wurtzite GaN, Mg replacing Ga adjacent to As replacing N, charge 0, spin 1/2, about C3v symmetry, nucleus: Ga with 3 N at 1.92 to 1.94 Å and 1 As at 2.29 Å, 2.29 Å from the atom with the most spin, mean of 3 alike; HSE (remark: the isotropic part lacks core polarization); isotropic hf interaction constant a of ⁶⁹Ga -38.0 MHz; Ga-69 dipolar hyperfine constant A_dip (A∥ = A_iso + 2A_dip) 4.89 MHz
zinc-blende GaAs (F-43m, #216), Zn replacing Ga adjacent to a Ga-on-As antisite, charge 0, spin 1/2, about Cs symmetry, nucleus: Ga with 3 Ga at 2.40 to 2.50 Å, part of the defect and with the most spin; HSE (remark: probably depends on the cell's size; the isotropic part lacks core polarization); isotropic hf interaction constant a of ⁶⁹Ga -127 MHz; Ga-69 dipolar hyperfine constant A_dip (A∥ = A_iso + 2A_dip) 81.7 MHz
β-Ga2O3, Ti replacing Ga adjacent to Al replacing Ga, charge 0, spin 1/2, on the Ga site with 6 O at a mean 2.00 Å and the Ga site with 6 O at a mean 2.00 Å, about C1 symmetry, nucleus: Ga with 4 O at 1.83 to 1.86 Å, 3.46 Å from the atom with the most spin; HSE (remark: rough, as it's sensitive to the k-mesh; the isotropic part lacks core polarization); isotropic hf interaction constant a of ⁶⁹Ga 7.76 MHz; Ga-69 dipolar hyperfine constant A_dip (A∥ = A_iso + 2A_dip) 0.57 MHz
zinc-blende GaP, Ga-on-P antisite, charge -1, spin 1/2, about Cs symmetry, nucleus: Ga with 1 Ga at 2.36 Å and 3 P at 2.36 to 2.40 Å, 2.36 Å from the atom with the most spin, mean of 2 alike; DD-PBE0 on HSE06 geometries (remark: the isotropic part lacks core polarization); isotropic hf interaction constant a of ⁶⁹Ga 66.6 MHz; Ga-69 dipolar hyperfine constant A_dip (A∥ = A_iso + 2A_dip) 10.2 MHz